First-principles data

Task: estimate the r²SCAN result for tetragonal ordered MgS<sub>0.5</sub>Se<sub>0.5</sub> (P-4m2, tetragonal) (biaxially strained by +3.6% in the (001) plane).
Answer: strain-induced change in total energy 8.742 meV atom⁻¹ and half-trace of the in-plane stress tensor (compression negative) 1.531 GPa

Q: What does HSEsol give for trigonal HfSiC<sub>2</sub> (P3m1, trigonal)?
A: The calculated energy band gap is 1.44 eV.

Q: What does MEAM (force field) give for orthorhombic Mn-Fe-Co-Ni compound MnFe<sub>2</sub>Co<sub>2</sub>Ni<sub>7</sub> (Pmmm, orthorhombic) (biaxially strained by -3% in the (001) plane)?
A: The volume per atom is 10.9 Å³ per atom.

Q: What does PBEsol give for orthorhombic ordered NaCoP<sub>0.25</sub>As<sub>0.75</sub> (Pmm2, orthorhombic)?
A: The crystallographic density D<sub>x</sub> is 4.834 g/cm3, the average nearest-neighbor distance ⟨d<sub>NN</sub>⟩ is 2.466 angstrom, the lattice parameter along the a axis is 3.747 angstrom, the b-axis length is 7.507 angstrom, the unit cell dimension c is 7.126 angstrom and the mean distance between the cobalt site and the 8 closest atoms is 2.471 angstrom.

Task: estimate the MACE-MPA-0 (machine-learned potential) result for tetragonal ordered Zr<sub>0.75</sub>Hf<sub>0.25</sub>O<sub>2</sub> (P-4m2, tetragonal) (biaxially strained by +2.25% in the (001) plane) (remark: without LO-TO splitting).
Answer: highest phonon wavenumber at q = 0 (without LO–TO splitting) 636 cm-1

Q: What does PBE give for rhombohedral ordered CuTa<sub>0.5</sub>Nb<sub>0.5</sub>O<sub>3</sub> (R3, rhombohedral)?
A: The electron effective mass is 0.57 m_0.

Task: estimate the LAK result for tetragonal Ag-In-Sn compound Ag<sub>3</sub>In<sub>2</sub>Sn (P4/mmm, tetragonal) (+2.25% strain applied along the [100] axis).
Answer: average DOS within approximately ±0.2 eV of the Fermi level 0.339 states/eV per atom

Q: What does PBEsol give for cubic Co-Cu compound CoCu<sub>3</sub> (Pm-3m, cubic) (remark: without LO-TO splitting)?
A: The highest phonon wavenumber at q = 0 (without LO–TO splitting) is 269 cm-1.

Q: What does WC give for hexagonal rubidium oxide (RbO) (P6<sub>3</sub>/mmc, hexagonal)?
A: The volume per atom is 20.5 Å³ per atom.

Q: What does PBEsol give for rhombohedral ordered MgSn<sub>0.5</sub>Ge<sub>0.5</sub>O<sub>3</sub> (R3, rhombohedral) (biaxially strained by +2% in the (11-20) plane)?
A: The calculated energy band gap is 2.02 eV.

Q: What does PBEsol give for trigonal Au-Cu-Sn compound Au<sub>2</sub>CuSn<sub>3</sub> (P-3m1, trigonal) (-1% strain applied along the [1-100] axis)?
A: The lattice parameter along the a axis is 4.241 angstrom, the unit cell dimension c is 16.06 angstrom, the crystallographic density D<sub>x</sub> is 10.72 g/cm3, the average nearest-neighbor distance ⟨d<sub>NN</sub>⟩ is 2.699 angstrom, the shortest Sn–neighbor distance in the first coordination shell is 2.728 angstrom and the longest Sn bond length in the first coordination shell is 2.840 angstrom.

Q: What does PBE give for tetragonal niobium phosphide (NbP) (I4<sub>1</sub>md, tetragonal) (biaxially strained by -1% in the (001) plane)?
A: The lattice parameter along the a axis is 3.309 angstrom, the unit cell dimension c is 11.54 angstrom, the crystallographic density D<sub>x</sub> is 6.513 g/cm3, the average nearest-neighbor distance ⟨d<sub>NN</sub>⟩ is 2.531 angstrom, the shortest P–neighbor distance in the first coordination shell is 2.531 angstrom and the longest P bond length in the first coordination shell is 2.534 angstrom.
Measurements on unstrained NbP (NbP type, room-temperature phase, I41md) find a = 3.325, c = 11.38 Å. Measurements on unstrained NbP (tetragonal, I41md) find a density of 6.5 g/cm³ (298 K).